First-principles data

C in hcp Ru at the symmetric tilt grain boundary with boundary plane (20-21) and rotation axis [1-210], solute concentration at the boundary of 1 atom/0.72 nm² | GGA-PBEsol (remark: only its sign in r2SCAN was checked against measurements) | Δ(2γ_int) per solute atom in the Rice-Wang model, solute at its most stable site on either fracture surface (negative = embrittling): -0.78 eV
AlMe3 adsorbed on the bare (110) surface of In0.5Ga0.5As, not dissociated, surface concentration 0.69E14 cm-2 | ωB97M-V//r2SCAN+rVV10 (remark: the same calculation in r2SCAN+rVV10 missed its lab check; the alloy is an ordered stand-in) | E_ad with ½ E(Al2Me6) as the gas-phase reference: -0.78 eV
(10-10) face of AlN whose topmost Al atoms each carry one NH2 and whose topmost N atoms each carry one H, band of the bend of NH bonded to Al and Hf (the lower in wavenumber of 2 such; one mode per cell) at the reacting site after the step N-H* + HfCl4 → N-HfCl3* + HCl, 0.9 nm² supercell | GGA-PBEsol (remark: not checked against measurements; the product may have lower forms) | IR intensity per cell from the dynamic dipole normal to the surface: 0.0 km/mol
Co(CH2CHCH2)(CO)3* + H* → Co(CO)3* + CH3CHCH2* step on the (100) surface of CoSi with mixed Co/Si termination | harmonic transition-state theory on r2SCAN+rVV10//rev-vdW-DF2 (remark: the same calculation in rev-vdW-DF2 missed its lab check on barriers; the energy of spin polarization is rev-vdW-DF2's; the saddle is only one stage's, and another may be higher; DFT didn't follow the whole path; the slab's lower magnetic state isn't used) | log₁₀(k_1/s⁻¹), forward step, per site with θ = 1 for each adsorbed reactant, T = 200 °C: 3.7 | log₁₀(k_1/s⁻¹), forward step, per site with θ = 1 for each adsorbed reactant, T = 300 °C: 5.5 | log₁₀(k_1/s⁻¹), forward step, per site with θ = 1 for each adsorbed reactant, T = 400 °C: 6.8
amorphous ZrO2 on an amorphous Al2O3 substrate, interstitial H (charge +1; 1.6 Å into the amorphous Al2O3 from the interface; nearest its centre are H at 0.0 Å, O at 1.0 Å and O at 1.8 Å) in a stack | PBEsol on HSE06 geometries (remark: atoms' shifts narrowly missed their lab check; one small model of the interface) | defect-induced initial-state O 1s CLS of a single atom at 2.7 Å from the centre of the defect: 0.46 eV | defect-induced initial-state Al 2p CLS of a single atom at 2.8 Å from the centre of the defect: 0.21 eV | defect-induced initial-state O 1s CLS of a single atom at 2.8 Å from the centre of the defect: 0.38 eV | defect-induced initial-state Zr 3d CLS of a single atom at 3.1 Å from the centre of the defect: 0.22 eV | defect-induced initial-state O 1s CLS of a single atom at 3.2 Å from the centre of the defect: 0.21 eV | defect-induced initial-state O 1s CLS of a single atom at 3.3 Å from the centre of the defect: 0.16 eV
gas-phase dissociation GeMeF3 → GeMeF2 + F | ωB97M-V//ωB97X-D3(BJ) (remark: not checked against measurements) | ΔE_diss(0 K): 5.48 eV
bare (0001)-oriented β-Si3N4 surface, surface Si atom (bonded to 3 N, and to S of the adsorbate; 0.3 Å below the adsorbate-free surface's top heavy atom) beside reacted EtSH (split into C2H5S (on N and Si) and H (on Si)), θ = 0.67 nm⁻² | HSE06 ΔSCF on r2SCAN+rVV10 geometries (remark: its lab check passed, but had no case like this; the surface is metastable, as it has a lower form; other products may be lower) | Si 2p3/2 binding energy (referenced to the vacuum level of the adsorbate-free surface, calibrated to one measured line): 106.99 eV | silicon 2p3/2 core-electron binding energy shift (ΔCEBE) from the same level in the substrate: 0.18 eV
a-InGaZnO4, Ga atom (bonded to 4 O; 3.53 Å from the defect) at an O vacancy holding two H (charge 0; as two H on metals; the missing O was bonded to 2 In and 1 Ga; nearest metals In at 2.0 Å, Ga at 2.0 Å, In at 2.9 Å, Ga at 3.6 Å and Ga at 3.9 Å) | HSE06 on r2SCAN geometries (remark: such values missed their lab check; a learned potential made the glass; includes a lasting rearrangement of the glass; the sign means little, as η is near 1) | NQCC C_Q for Ga-71: 16.7 MHz
isolated slab of 6 cation layers cleaved from bulk brookite TiO2 parallel to (100), indices for (a, b, c) = (9.2, 5.4, 5.1) Å, 3 HF(ads) per 28 Å² on each side | r2SCAN+rVV10 (remark: not checked against measurements) | surface stress along the 5.12 Å cell edge (tensile positive): -0.83 N/m | surface stress perpendicular to the 5.12 Å cell edge (tensile positive): -0.71 N/m | absolute off-diagonal component of the surface stress tensor, with one axis along the 5.12 Å cell edge: 0.00 N/m
gas-phase silylation TS for GaF3 + SiH2Cl2 → Ga(SiHCl2)F2 + HF, reaction path with 2S+1 = 1 | ωB97X-D3(BJ) | imag. freq. (abs. value): 1242 cm^-1 | Ga···H separation in the additional bonding contact between the reactants: 1.80 angstrom | Mayer bond order for the additional inter-reactant Ga-H bond: 0.17 | net charge of the first reactant fragment from Hirshfeld population analysis: -0.13 e
gaseous Ta(GeH3)Cl4, name: tetrachloro(germyl)tantalum | PBE0-D3(BJ)//ωB97X-D3(BJ) (remark: not checked against measurements) | VIE: 9.38 eV | adiabatic ionisation potential (AIP) for forming the rearranged cation: 8.09 eV | electron affinity (vertical): 1.99 eV | adiabatic electron affinity (AEA): 2.36 eV | VDE (anion): 2.75 eV
gaseous Sr(NMe2)2 | PBE0-D3(BJ) | Sr-N internuclear separation (center-ligand): 2.278 angstrom | IAO partial charge of the central Sr atom: 1.88 e | net Bader charge on the Sr center: 1.56 e
ZrAl in #63, jump of one host Zr atom into a neighboring Zr vacancy, jump distance 3.37 Å, fractional displacement (1, 0, 0) | RPBE (remark: not checked against measurements) | migration energy E_m: 2.29 eV
amorphous mixed oxide of indium, gallium and zinc in the atomic proportions 1:3:2, O atom (bonded to 2 In and 1 Ga; 2.75 Å from the defect) at an O vacancy holding one H (charge -1; as H on metal; the missing O was bonded to 2 In and 1 Ga; nearest metals In at 1.4 Å, In at 1.8 Å, Ga at 2.3 Å, Zn at 3.4 Å and Zn at 3.4 Å) | r²SCAN (remark: not checked against measurements; a learned potential made the glass; metals trap two of the electrons, and in HSE06 such forms are almost never as stable as charge +1; without the cell's charged background, about 0.2 eV higher per unit of positive charge; with the core hole its sign may differ) | initial-state chemical shift of the O 1s binding energy from its mean in the defect-free film: -0.38 eV | initial-state chemical shift of the O 1s XPS binding energy from the same atom's defect-free value: 0.20 eV
θ-copper dialuminide in #140, W_Cu | GGA-PBEsol (remark: not checked against measurements) | ΔE_f at a hydrostatic volume change ΔV/V_0 = -1.5%: 102 meV | ΔE_f at a hydrostatic volume change ΔV/V_0 = +1.5%: -96 meV | change in defect formation energy at -2% biaxial strain in the (001) plane: 213 meV | change in defect formation energy at +2% biaxial strain in the (001) plane: -200 meV | ΔE^f (σ ∥ [100], ε = -1%): 32 meV | ΔE^f (σ ∥ [100], ε = +1%): -32 meV
Mo-site Re paired with a neighbouring Se vacancy in free-standing ML 2H-MoSe2 | r2SCAN+rVV10 (remark: not checked against measurements) | pair binding energy (> 0 is attractive) for neutral pair from neutral constituents: 0.74 eV